Simulation summary

Within TPSS, HfNbTi2O8 (hafnium niobium titanium oxide) [Pmmm] is found to have a DOS within ~0.4 eV of EF of 0.393 states/eV per atom.